Simulation summary

Task: estimate the r2SCAN result for AsTe2Zr2(0001) surface (R-3m, rhombohedral).
Answer: workfunction 5.03 eV

Q: What does HSE06 give for O5SbTa (Cc, monoclinic)?
A: The calculated smallest valence-to-conduction band separation at the same k-point is 4.14 eV.